DFT results

* CdSnSeTe (R3m): WC DOS within ~0.2 eV of E_F 0.159 states/eV per atom, mean magnitude of the group velocity on the Fermi surface 4.882 10⁵ m/s
* Sn2Si3 (Imm2), (100) in-plane biaxial strain of +0.5%: PBEsol DOS within ~0.2 eV of E_F 0.060 states/eV per atom, elastic strain energy 0.575 meV per atom, half-trace of the in-plane stress tensor (compression negative) 0.694 GPa